With HSE06 hybrid DFT, we obtain for ordered PbHf$_{0.5}$Ti$_{0.5}$O$_{3}$ (R3m, No. 160) (remark: without LO-TO splitting) an ω$_{max}$(Γ) of 821 cm^-1.